DFT results

The (001) surface plane of MnSiON (space group Pca2$_{1}$) (half a plane of O termination above MnN and, on the other side, half a plane of O termination above Si) was studied in r2SCAN meta-GGA, where its tensile surface stress averaged over both faces and all in-plane directions equals 2.4 N/m.